Simulation summary

When AlCuNi [Cmcm, no. 63] is calculated with r²SCAN, the crystallographic density Dx is 7.09 g/cc, the energy relative to competing phases is 37 meV atom⁻¹, the cohesive energy is 4.46 eV/atom and the density of states at the Fermi level is 0.26 per eV per atom.
When MoW7Zr24N48 [Cm, no. 8] is calculated with HSE06, the calculated energy gap including spin-orbit interaction is 2.57 eV.
When Sb17S27 [P1, no. 1] is calculated with r2SCAN+rVV10, the cell volume per atom is 24.7 Å³ per atom.
We ran r2SCAN+U ΔSCF, scaled to measurement on CaLa4Si3O13 [P63] and found that its estimated lowest 4f→5d absorption energy of Ce³⁺ is 3.79 eV.
When Ga2Rh5Si [Pbam, no. 55] is calculated with r²SCAN, the average formation energy E_f for a vacancy set is 1.52 eV.
When a Pd dopant on a Ti site in TiGeO4 [Cmmm, no. 65] is calculated with r2SCAN, against HSE06's band edges, the energy of the defect's acceptor level (E_VBM = 0) is 2.36 eV and the depth of the deepest CTL from the closest band edge is 0.54 eV.
We ran B3LYP on In8PdBi8Sr7Ba8O48 [P1, no. 1] and found that its calculated bandgap is 1.39 eV.
We ran RPBE on the Sn2Cd3Cs (001) surface [C2/m, no. 12] (remark: relaxed again to a volume 10% larger than its try's) and found that its DFT (RPBE) adsorption energy for H* is 0.21 eV, its energy of adsorption of OH (GGA-RPBE) is -0.13 eV and its RPBE adsorption energy difference ΔE_H − ΔE_OH is 0.33 eV.
When Fe4NbMg [F-43m, no. 216] is calculated with r²SCAN, the net magnetization is 1.19 μ_B/atom.
We ran r2SCAN+rVV10 on ZrGeO4 [I4_1/a, no. 88] and found that its surface energy of the most stable (001) termination is 1.394 J/m².
We ran HSE06 on Mg2SeS [P-4m2, no. 115] and found that its cell volume per atom is 24.5 Å³ per atom.
We ran HSE06 on Ti2VO4 [Fdd2] and found that its cell volume per atom is 10.5 Å³ per atom.
When orthorhombic perovskite SnCdO3 is calculated with r²SCAN, the crystallographic density Dx is 7.65 g/cc, the energy relative to competing phases is 9 meV atom⁻¹ and the cohesive energy is 4.21 eV/atom. Measurements on it find a density of 7.615 g/cm³ (perovskite type, X-ray cell volume).
When AlAgSi3O8 [P-1, no. 2] is calculated with r²SCAN, the B0 is 79 GPa.
We ran HSE06 on SrB4S7 [Pmn2_1, no. 31] and found that its calculated bandgap is 3.87 eV.
We ran r2SCAN+rVV10 on Zn2Na2Si2O7 [Ama2, no. 40] and found that its cell volume per atom is 12.1 Å³ per atom.
When CdBaSiSe4 [Ama2, no. 40] is calculated with HSE06 with spin-orbit coupling where it matters, averaged at 300 K, over all directions, the average hole effective mass (HSE06) is 0.97 m_e.
When the Ti3Zr12AuPb16O48 (101) surface [P1, no. 1] is calculated with r²SCAN (remark: may be polar), the specific surface energy is 0.78 J/m².
We ran r²SCAN on the CuIrHf (100) surface [Cmcm, no. 63] and found that its specific surface energy is 2.22 J/m².
We ran HSE06, as a correction to r2SCAN+rVV10 on the BiS2 (001) surface [C2/m, no. 12] (remark: from the mean of two unlike faces) and found that its HSE06 ionisation potential (IP) for the lowest-energy facet is 5.24 eV and its HSE06 electron affinity is 3.62 eV.
When HgCa2Se3 [Cc, no. 9] is calculated with r2SCAN+rVV10, the shear modulus μ is 5 GPa and the modulus of elasticity is 15 GPa.
We ran a fit to the RPA's screening (on r2SCAN's bands) on Zn2AgTlS4 [I-42m, no. 121] and found that its inverse screening length is 1.23 Å⁻¹.
When Ba3GeO5 [I4/mcm, no. 140] is calculated with HSE06, the calculated Eg (direct) is 4.58 eV, the calculated energy gap including spin-orbit interaction is 4.56 eV, the crystallographic density Dx is 6.02 g/cc and the energy relative to competing phases is 6 meV atom⁻¹. Experiment gives Ba3GeO5 (tetragonal) a density of 5.79 g/cm³.
We ran r²SCAN on KCdZn2B2O6F [P-31c, no. 163] and found that its depth of the hole polaron level is 1.65 eV and its hole self-trapping energy is 0.584 eV.
We ran r²SCAN on Fe3PtSb8 [P2/m] and found that its shear modulus μ is 48 GPa and its modulus of elasticity is 120 GPa.
When the Sn3Ca7O2 (010) surface [Cmmm, no. 65] is calculated with RPBE (remark: on (010), next to Ca and Sn), the dissociative adsorption barrier of gas-phase N2 (RPBE) is 1.50 eV, the RPBE activation energy for N2* dissociation is 1.62 eV, the RPBE energy of the N2 dissociation transition state relative to the gas-phase molecule and clean surface is 1.473 eV and the RPBE dissociative adsorption energy of N2 (adjacent fragments) is 0.23 eV.
When Ga15ScAg16Te8S24 [P1, no. 1] is calculated with r2SCANh, the cell volume per atom is 23.7 Å³ per atom.
We ran HSE06 on Mo3In17SbO36 [P1, no. 1] and found that its heat of formation is -1.62 eV/atom.
When Ga2Cu2SeS3 [C2, no. 5] is calculated with r2SCAN+rVV10, the crystallographic density Dx is 4.80 g/cc, the energy relative to competing phases is 5 meV atom⁻¹ and the cohesive energy is 3.95 eV/atom.
We ran an optimally tuned hybrid (PBE-based) on zincblende GaAs [F-43m, no. 216] and found that its tuned short-range exact-exchange mixing parameter is 25.4 % and its spread of the Wannier function used for tuning is 3.66 Å².
We ran HSE06 on Pb3Sb2Te2S4 [R-3m] and found that its calculated bandgap is 0.61 eV.
When ZnRh5Zr2B2 [P4/mbm, no. 127] is calculated with r²SCAN, the shear modulus μ is 99 GPa and the modulus of elasticity is 257 GPa.